Simulation summary

Formula	Symmetry	System	Method	Remark	Result
trigonal W4NbSi3C8	P3m1, trigonal	-	PET-MAD-S 1.6 (machine-learned potential)	-	lowest ω_opt(Γ) (< 0 if imaginary) 35.02 1/cm
Mg2AgAl	P63/mmc	-	PBEsol	-	enthalpy of formation -0.1 eV per atom
pyrochlore Sc2Si2O7	-	[001], [110] shear strain component = +2.25%	SCAN	doubtful	mh* (harmonic average over directions) 1.404 m₀
rhombohedral ErCsSe2	R-3m, rhombohedral	-	MACE-MPA-0 (machine-learned potential)	without LO-TO splitting	highest optical phonon frequency at Γ 167 1/cm
monoclinic ordered Sn0.375Ge0.4375Si0.1875	Pm, monoclinic	-	PBEsol	-	enthalpy of formation 0.1 eV per atom
tetragonal Ni2Ce3B2N3	I4/mmm, tetragonal	(001) in-plane biaxial strain of -0.5%	SOGGA11	-	density of electronic states g(E) within roughly 0.2 eV on either side of the Fermi level 1.045 states/eV per atom
TaMo15	Pm-3m	+1% biaxial strain in the (001) plane	HSE06	-	density of electronic states g(E) within roughly 0.4 eV on either side of the Fermi level 0.449 states/eV per atom; average in-plane normal stress (+ tensile, − compressive) 5.592 GPa
wurtzite AlP	P63mc	-0.75% biaxial strain in the (0001) plane	GFN1-xTB (tight binding)	-	mean atomic volume 21 Å^3/atom